First-principles data

* K2 Li1 Rb3 Sb2 (R-3m, No. 166): AM05 (remark: doubtful: it includes the strain energy of another functional's geometry) formation energy per atom -0.4 eV per atom
* Hf2 O8 Ti1 V1 (Imm2, No. 44): DFT-r2SCAN unit cell dimension a 6.635 Å, lattice constant b 6.647 Å, c 6.136 Å, density 7.165 g/cm³, average nearest-neighbor distance ⟨dNN⟩ 1.960 Å